Task: estimate the GFN1-xTB (tight binding) result for Ga4AlN5 (R3m) (remark: without LO-TO splitting).
Answer: ω_max(Γ) 528 cm-1

Q: What does MACE-MPA-0 (machine-learned potential) give for NbO (Pm-3m) (+2% biaxial strain in the (001) plane) (remark: without LO-TO splitting)?
A: The ω_max(Γ) is 463 cm-1.